monoclinic monocalcium gallate, (10-1) surface plane / r²SCAN / surface energy γ: 1.19 J/m²
niobium vanadium oxide (Nb<sub>5</sub>V<sub>7</sub>O<sub>30</sub>) (#3) / r2SCAN+rVV10 / rigidity modulus: 49 GPa / Young's modulus of elasticity: 111 GPa
titanium monoaluminide (#166) / r²SCAN / E<sub>form</sub>: -0.40 eV per atom; vs observed: TiAl (δ): formation enthalpy = -73.9 kJ/mol
oxovanadium(V) phosphate (#85) / r2SCAN+D4 / bulk modulus: 52 GPa
hafnium titanate (#2) / r²SCAN / mass density: 7.40 g/cm^3 / formation energy ΔE<sub>cp</sub> relative to the most competing phases: 16 meV/atom / cohesive energy E<sub>c</sub>: 7.28 eV per atom; vs observed: HfTiO4 (Pbcn): density = 7.21 g/cm³
Ba3Ca4H12BrCl (P-6) / r²SCAN / E<sub>form</sub>: -0.92 eV per atom
intermetallic NiCu<sub>6</sub>Zn<sub>8</sub> (#221) / r²SCAN / bulk modulus: 126 GPa
Cu<sub>2</sub>SiSe<sub>3</sub> (#9) / HSE06 / E<sub>form</sub>: -0.42 eV per atom
Bi3SeS3 (P21/m) / r2SCAN+rVV10 / bulk modulus: 44 GPa
calcium copper phosphide (Ca<sub>2</sub>Cu<sub>6</sub>P<sub>5</sub>) (#139) / r²SCAN / volume per atom: 15.0 Å³/atom
Sr<sub>2</sub>CaCd<sub>2</sub>As<sub>2</sub>Se<sub>2</sub> (#166) / r2SCAN+rVV10 / rigidity modulus: 33 GPa / Young's modulus of elasticity: 81 GPa
In2Ga2O3(AsO4)2 (P321) / r2SCAN+rVV10 / volume per atom: 12.2 Å³/atom
Cd4BeS5 (I-4) / r2SCAN+rVV10 / mass density: 4.60 g/cm^3 / formation energy ΔE<sub>cp</sub> relative to the most competing phases: 21 meV/atom / cohesive energy E<sub>c</sub>: 3.31 eV per atom
Rb7Er6IrS14 (R-3), (3-1-24) surface / r²SCAN (remark: 4f levels left out) / VBM depth below vacuum: 3.76 eV
tantalum beryllium boride (Ta<sub>3</sub>BeB<sub>5</sub>) (#155) / r²SCAN / E<sub>form</sub>: -0.72 eV per atom
TaNiP (Pnma), (012) surface, no spin / GGA-PBEsol / surface energy γ: 2.20 J/m²